Computed values

Within PBE0-D3(BJ), the gas-phase reaction P(OiPr)3 + H2O → P(OH)(OiPr)2 + iPrOH (remark: not checked against measurements) is found to have a reaction enthalpy change, ΔH_rxn (298 K) of 9.6 kJ/mol and an entropy of reaction, ΔS_rxn (T = 298 K, P = 1 bar) of 42 J/(mol K). Within PBE0-D3(BJ)//ωB97X-D3(BJ), the gas-phase ligand exchange Ir(acac)(CO)2 + AlH(CH3)2 → IrH(CO)2 + Al(acac)(CH3)2 (acac: acetylacetonate) (remark: not checked against measurements) is found to have an enthalpy change from reactants to products at 298 K of -72.3 kJ/mol. Within r²SCAN-D4//ωB97X-D3(BJ), the gas-phase ligand exchange ZrF4 + AlCl3 → ZrClF3 + AlCl2F (remark: not checked against measurements) is found to have an enthalpy change from reactants to products at 298 K of -1.7 kJ/mol. the gas-phase reaction HfI4 + Si(O)(OSiH3)2 → Hf(OSiI(OSiH3)2)I3 (second reactant: a molecular model of a silanone, which is an Si=O; surface modeled: silica) was studied in ωB97M-V//ωB97X-D3(BJ) (remark: not checked against measurements), where its enthalpy change from reactants to products at 298 K equals -297.4 kJ/mol, its ΔGr at 1 bar and 100 °C equals -233.4 kJ/mol, its ΔGr at 1 bar and 200 °C equals -215.6 kJ/mol, its ΔGr at 1 bar and 300 °C equals -197.9 kJ/mol and its ΔGr at 1 bar and 400 °C equals -180.3 kJ/mol. Within ωB97M-V//ωB97X-D3(BJ), the gas-phase reaction Hf(CH3O)(MeCp)2(CH3) + HOSiH2OSiH2OH → Hf(OSiH2OSiH2OH)(CH3O)(MeCp)2 + CH4 (second reactant: a molecular model of a pair of neighbouring silanols; surface modeled: silica) (remark: not checked against measurements) is found to have an enthalpy change from reactants to products at 298 K of -213.7 kJ/mol, a ΔGr at 1 bar and 100 °C of -186.1 kJ/mol, a ΔGr at 1 bar and 200 °C of -177.7 kJ/mol, a ΔGr at 1 bar and 300 °C of -169.0 kJ/mol and a ΔGr at 1 bar and 400 °C of -160.0 kJ/mol. the gas-phase reaction TaCl5 + NH3 → TaCl4(NH2) + HCl was studied in PBE0-D3(BJ) (remark: not checked against measurements), where its reaction enthalpy change, ΔH_rxn (298 K) equals 18.6 kJ/mol and its entropy of reaction, ΔS_rxn (T = 298 K, P = 1 bar) equals 2 J/(mol K). Within ωB97M(2)//PBE0-D3(BJ), the gas-phase reaction CHCCHCCCHCHO → CHCCHCCCH + HCO (remark: not checked against measurements) is found to have a molar enthalpy of reaction at 298 K of 336.5 kJ/mol. Within r²SCAN-D4//PBE0-D3(BJ), the gas-phase reaction Ru(CH2CHCHCH2)(CO)3 → Ru(CO)3 + CH2CHCHCH2 (remark: not checked against measurements) is found to have a molar enthalpy of reaction at 298 K of 270.3 kJ/mol. the gas-phase reaction Ti(N(CH3)2)3Cp → Ti(N(CH3)2)2Cp + N(CH3)2 was studied in RPBE//PBE0-D3(BJ) (remark: not checked against measurements), where its molar enthalpy of reaction at 298 K equals 218.8 kJ/mol. the gas-phase reaction Nb(OiPr)5 → Nb(OH)(OiPr)4 + propene was studied in r²SCAN-D4//PBE0-D3(BJ) (remark: not checked against measurements), where its reaction enthalpy change, ΔH_rxn (298 K) equals 68.8 kJ/mol. the gas-phase reaction Ir(acac)(CO)2 → Ir(acac)(CO) + CO (acac: acetylacetonate) was studied in RPBE//PBE0-D3(BJ) (remark: not checked against measurements), where its molar enthalpy of reaction at 298 K equals 268.1 kJ/mol. the gas-phase reaction CH3I → CH3 + I was studied in r²SCAN-D4//PBE0-D3(BJ), where its molar enthalpy of reaction at 298 K equals 215.7 kJ/mol. the gas-phase oxidative addition Ru(cymene) + SiH2Cl2 → RuH(SiHCl2)(cymene) (cymene: p-cymene) was studied in PBE0-D3(BJ)//ωB97X-D3(BJ) (ωB97X-V for some structures) (remark: the same calculation in ωB97M-V missed its lab check on transition metals' reaction enthalpies), where its enthalpy change from reactants to products at 298 K equals -263.6 kJ/mol. Within PBE0-D3(BJ), the gas-phase reaction Ir(acac)(CO)2 + NH3 → Ir(NH2)(CO)2 + Hacac (acac: acetylacetonato) (remark: not checked against measurements) is found to have a reaction enthalpy change, ΔH_rxn (298 K) of 125.1 kJ/mol and an entropy of reaction, ΔS_rxn (T = 298 K, P = 1 bar) of 53 J/(mol K). the gas-phase reaction Si(NHtBu)4 → Si(NH2)(NHtBu)3 + Me2C=CH2 was studied in PBE0-D3(BJ) (remark: not checked against measurements), where its reaction enthalpy change, ΔH_rxn (298 K) equals 69.2 kJ/mol and its entropy of reaction, ΔS_rxn (T = 298 K, P = 1 bar) equals 206 J/(mol K). the gas-phase reaction SiHCl3 + H2O → SiHCl2(OH) + HCl was studied in PBE0-D3(BJ), where its reaction enthalpy change, ΔH_rxn (298 K) equals -12.4 kJ/mol and its entropy of reaction, ΔS_rxn (T = 298 K, P = 1 bar) equals 5 J/(mol K). Within ωB97M-V//ωB97X-D3(BJ), the gas-phase conversion of NbF₅ to Nb(SiHCl₂)F₄ via silylation by SiH₂Cl₂ with release of HF (remark: not checked against measurements) is found to have an enthalpy change from reactants to products at 298 K of 159.6 kJ/mol, a ΔGr at 1 bar and 100 °C of 160.3 kJ/mol, a ΔGr at 1 bar and 200 °C of 161.1 kJ/mol, a ΔGr at 1 bar and 300 °C of 161.8 kJ/mol and a ΔGr at 1 bar and 400 °C of 162.5 kJ/mol. Within ωB97M-V//PBE0-D3(BJ), the gas-phase reaction AlH3 + H2S → AlH2(SH) + H2 (remark: not checked against measurements) is found to have a reaction enthalpy change, ΔH_rxn (298 K) of -103.0 kJ/mol, a reaction free energy at 298 K and 1 bar of -99 kJ/mol, a reaction free energy at 500 K and 1 bar of -97 kJ/mol and a reaction free energy at 700 K and 1 bar of -96 kJ/mol. the gas-phase reaction Al(CH3)ClF → Al(CH3)F + Cl was studied in ωB97M-V//PBE0-D3(BJ) (remark: not checked against measurements), where its molar enthalpy of reaction at 298 K equals 507.3 kJ/mol. the gas-phase reaction Al(OiPr)3 + H2O → Al(OH)(OiPr)2 + iPrOH was studied in ωB97M-V//PBE0-D3(BJ) (remark: not checked against measurements), where its reaction enthalpy change, ΔH_rxn (298 K) equals 2.3 kJ/mol, its reaction free energy at 298 K and 1 bar equals -11 kJ/mol, its reaction free energy at 500 K and 1 bar equals -23 kJ/mol and its reaction free energy at 700 K and 1 bar equals -35 kJ/mol. the gas-phase reaction SiH3(NHiPr) → SiH3(NH2) + propene was studied in PBE0-D3(BJ) (remark: not checked against measurements), where its reaction enthalpy change, ΔH_rxn (298 K) equals 76.7 kJ/mol and its entropy of reaction, ΔS_rxn (T = 298 K, P = 1 bar) equals 169 J/(mol K). Within PBE0-D3(BJ), the gas-phase reaction Ru(hfac)3 + H2O → Ru(OH)(hfac)2 + Hhfac (hfac: hexafluoroacetylacetonato) (remark: not checked against measurements) is found to have a reaction enthalpy change, ΔH_rxn (298 K) of 141.2 kJ/mol and an entropy of reaction, ΔS_rxn (T = 298 K, P = 1 bar) of 63 J/(mol K). Within optB88-vdW//PBE0-D3(BJ), the gas-phase reaction Ru(EtCp)2 → Ru(cyclo[C(CH2)CHCHCHCH])(EtCp) + CH3 (remark: not checked against measurements) is found to have a molar enthalpy of reaction at 298 K of 312.4 kJ/mol. Within ωB97M-V//PBE0-D3(BJ), the gas-phase reaction Al(MeCp)Cl2 → AlCl2 + MeCp (remark: not checked against measurements) is found to have a molar enthalpy of reaction at 298 K of 343.3 kJ/mol.